DFT results

polar orthorhombic HfO<sub>2</sub> (Pca2₁) with N on 3.12% of anion sites, charge-compensated by vacancies on 1.56% of O sites, in-plane lattice fixed to that of the (001)-oriented polar phase under 0% biaxial strain, own lowest-energy orientation, Hf<sub>32</sub>O<sub>61</sub>N<sub>2</sub> supercell by HSE06 on r2SCAN+rVV10 geometries (remark: not checked against measurements) => highest filled level relative to the polar Pca21 film's (aligned at the anions) 0.00 eV, lowest empty level relative to the polar Pca21 film's (aligned at the anions) 0.00 eV
Si(100)-(2×1), with one H on each dimer atom, reaction Si-H* + Fe(iPr-amd)2 → Si-Fe(iPr-amd)* + HiPr-amd (ligand exchange on a hydrogen-ended surface; iPr-amd = N,N'-diisopropylacetamidinato), 1.18 nm² cell by RPBE//r2SCAN+rVV10 (remark: not checked against measurements) => overall barrier (largest rise from any state to a later one, desorption included) 2.77 eV
clean (110) surface of copper, band of the rock of CH3 bonded to Si (mixed with the antisymmetric Si-C stretch of CH3 bonded to Si; the lower in wavenumber of 2 such; 4 modes per cell) at the reacting site after the step SiMe3(NMe2) → SiMe3* + NMe2*, cell area 1.1 nm² by r2SCAN+rVV10 (remark: such values missed their lab check in r2SCAN+rVV10; the product may have lower forms) => harmonic wavenumber of the band's lowest mode 671 cm-1, harmonic wavenumber of the band's highest mode 734 cm-1
Si2N2O (space group Cmc21), C on N's site next to a vacancy of O, in its lowest form at each charge by hybrid DFT (HSE06) (remark: not checked against measurements) => lowest principal value of the elastic dipole (positive if it expands the crystal) (charge +1, Fermi level at the valence band top) 0.3 eV, middle principal value of the elastic dipole (positive if it expands the crystal) (charge +1, Fermi level at the valence band top) 10.1 eV, highest principal value of the elastic dipole (positive if it expands the crystal) (charge +1, Fermi level at the valence band top) 12.9 eV
the reactant complex of the gas-phase protolysis Mo(N(CH3)2)4 + N2H4 → Mo(N(CH3)2)3(NH2NH) + HN(CH3)2, singlet by ωB97X-D3(BJ) => H-N distance (bond that the reaction forms) 2.06 Å, H-N Mayer bond order (bond that the reaction forms) 0.00
amorphous mixed oxide of indium, gallium and zinc in the atomic proportions 1:1:4, Zn atom (bonded to 4 O at 1.94 to 2.02 Å), sample 5, generated by quenching, no defect introduced by LAK on r2SCAN geometries (remark: such values missed their lab check; a learned potential made the glass) => quadrupole coupling C_Q of ⁶⁷Zn -10.3 MHz
amorphous mixed oxide of indium, gallium and zinc in the atomic proportions 5:1:6, sample 5, generated by quenching, no defect introduced by LAK ΔSCF on r2SCAN geometries (remark: such values missed their lab check; a learned potential made the glass) => change in the mean binding-energy difference O 1s less In 3d (relative to crystalline In2O3) -0.01 eV, change in the mean binding-energy difference O 1s less Ga 2p (relative to crystalline β-Ga2O3) -0.55 eV, change in the mean binding-energy difference O 1s less Zn 2p (relative to crystalline ZnO) -0.58 eV
amorphous Al3O3N, reaction Al-N + NH3 → Al-NH2 + H-N of one molecule with one Al-N bond, at one 1.92 Å bond picked as typical, with the attacked Al bonded to 2 O and 2 N, and the leaving N to 4 Al at angles of 100°, 101° and 113° to the bond by transition-state theory on r2SCAN+rVV10 (remark: not checked against measurements; a learned potential made the glass; other bonds change too; includes the molecule's move from another atom, where it may react more easily; rough, as the saddle's unstable mode wasn't resolved; no tunnelling or back reaction) => log10 of the prefactor in s⁻¹ (including the zero-point term, 25 °C) 15.5, log10 of the prefactor in s⁻¹ (including the zero-point term, 400 °C) 14.3, log10 of the prefactor in s⁻¹ (including the zero-point term, 900 °C) 14.0
tetragonal HfSiO<sub>4</sub> (space group #141), P–N complex (PSi–NO), charge +1, spin 1/2, about Cs symmetry, nucleus: Hf with 7 O at 2.11 to 2.42 Å and 1 N at 2.32 Å, 2.32 Å from the atom with the most spin by PBEsol on HSE06 geometries (remark: the isotropic part lacks core polarization) => isotropic ¹⁷⁷Hf hyperfine coupling a -12.9 MHz, axial ¹⁷⁷Hf hyperfine coupling b (A∥ = a + 2b) -0.53 MHz
alpha-Al2O3 (space group R-3c), Hf on Al's site next to a vacancy of O, charge 0, spin 1/2, about C1 symmetry, nucleus: Al with 5 O at 1.85 to 2.00 Å, 3.15 Å from the atom with the most spin by DD-PBE0 on HSE06 geometries (remark: the isotropic part lacks core polarization) => isotropic ²⁷Al hyperfine coupling a -51.3 MHz, axial ²⁷Al hyperfine coupling b (A∥ = a + 2b) -2.41 MHz
reaction Al(Me-amd)(CH3)* → Al(Me-amd)* + CH3* on Al/Cu-terminated η2-CuAl(001) (axes b < c < a), Me-amd: N,N'-dimethylacetamidinate by harmonic transition-state theory on optB88-vdW//rev-vdW-DF2 (remark: the same calculation in rev-vdW-DF2 missed its lab check on barriers) => log10 of the forward rate constant in s⁻¹ (200 °C) -3.6, log10 of the forward rate constant in s⁻¹ (300 °C) -0.2, log10 of the forward rate constant in s⁻¹ (400 °C) 2.2, log10 of the backward rate constant in s⁻¹ (300 °C, per site at unit coverages) 5.9
a-InGaZnO<sub>4</sub> functionalized with OH at 6.9 groups/nm², C atom (in C5H14NOSn; bonded to 3 H and N; one of 2 alike) of the adsorbed product of the step O-Sn(iPr)(NMe2)2* + H2O → O-Sn(iPr)(NMe2)(OH)* + HNMe2 (earlier: Sn(iPr)(NMe2)3 binds at O-H and loses NMe2 as HNMe2), coverage 0.86 × 10¹⁴ cm⁻² by PBEsol ΔSCF on r2SCAN+rVV10 geometries (remark: not checked against measurements; one small patch, and a learned potential made the glass; the surface is metastable, as it has a lower form; the product may have lower forms) => core-level C 1s binding-energy shift (relative to C bonded to 3 H and N in gaseous Sn(iPr)(NMe2)3) -0.42 eV
amorphous In-Zn oxide (In:Zn = 2:1), In atom (bonded to 5 O; 3.57 Å from the defect) at interstitial H (charge +1; as a hydroxyl; nearest metals Zn at 2.5 Å, In at 2.6 Å, In at 2.7 Å, In at 3.1 Å and Zn at 3.1 Å) by LAK on r2SCAN geometries (remark: such values missed their lab check, which had only other elements; a learned potential made the glass; includes a lasting rearrangement of the glass) => quadrupole coupling C_Q of ¹¹⁵In 273 MHz
yttrium aluminum garnet (Al<sub>5</sub>Y<sub>3</sub>O<sub>12</sub>), Pd at the Al position (PdAl), 16a site, CN = 6 (O), d<sub>avg</sub> = 1.92 Å by hybrid DFT (HSE06) (remark: less sure for a partly filled d or f shell; the host's gap may be too narrow) => transition level above valence band (-2/-3) 5.55 eV, transition level below conduction band (-2/-3) 0.74 eV
beta-Si<sub>3</sub>N<sub>4</sub>, H–Al complex (H<sub>i</sub>–Al<sub>Si</sub>), N↑ − N↓ equivalent to 0 μB at q = 0 and 1 μB at q = -1, higher-lying local minimum at q = 0 by HISS (remark: one charge is never the lowest (negative U); this method missed its lab check) => transition level above valence band (0/-1) 5.13 eV, transition level below conduction band (0/-1) 1.49 eV
2H-MoS2 (space group P63/mmc), Ti on Mo's site next to interstitial H, 2H polytype, at the measured lattice, charge -1, atom: Ti with 6 S at 2.39 to 2.42 Å, part of the defect by DFT (r2SCAN) => Bader charge of Ti (ground state) 1.58 e